Computed values

r2SCAN gives Ta2Si [P-3m1] (-2% biaxial strain in the (10-10) plane) (remark: without LO-TO splitting) a highest-frequency Γ mode without LO–TO splitting of 438 1/cm.
PBEsol gives orthorhombic Ga3AlSbAs3 [#38] (remark: without LO-TO splitting) a highest-frequency Γ mode without LO–TO splitting of 334 1/cm.
LAK predicts that SnCl2 [C2/m] (-1.2% biaxial strain in the (100) plane) has a calculated bandgap energy of 2.59 eV. As measured, unstrained SnCl2 (Pnma) has a band gap of 3.9 eV.
vdW-DF gives tetragonal Pb2ClF5 [#107] (remark: doubtful: it relaxed to a cell whose proportions differ from the given one's by over 8%) a hole conductivity effective mass (directional harmonic mean) of 8.297 m₀, a highest Gamma-point phonon wavenumber of the calculated cell of 449.0 1/cm and a PbF3–PbCl3 mixing energy (Fm-3m endmembers as reference) of -30.37 meV per atom.
HSE06 predicts that monoclinic CsRbK2Cl4 [#10] has an effective mass of electrons of 0.44 m₀.
HSE06 gives BeLi2SiTe4 [I-4] a calculated minimum direct energy gap of 2.687 eV.
r²SCAN+rVV10 predicts that orthorhombic Hf2ZrTa3Cr6 [#65] has a ΔEf of 0.15 eV per atom.
r2SCAN gives RbBeCl3 [Cmc21] (+1.6% uniaxial strain along [001]) (remark: doubtful: two programs disagree under PBEsol) a length of lattice vector b of 13.49 angstrom.
HSE06 predicts that Sc2Co4BCSi2 [Amm2] has a cell volume per atom of 11.2 Å³ per atom.
HSE06+D3(BJ) gives rock-salt HgO [#225] a calculated bandgap energy of 0.00 eV. Experiment gives HgO (Pnma) a band gap of 2.19 eV (photoconductivity).
LDA gives trigonal Ca2In2S5 [#164] ((0001) plane strained biaxially by +1.6%, remaining dimensions unchanged) a calculated bandgap energy of 0.37 eV.
PBEsol predicts that orthorhombic ordered Sn0.25Si0.75 [#31] has a min. optical phonon freq. at Γ (imag. as negative) of 59.19 1/cm, a direction-averaged lattice contribution to the thermal conductivity at room temperature of 34.27 W/mK and an orientation-averaged phonon thermal conductivity at room temperature for isotopically pure material of 37.33 W/mK.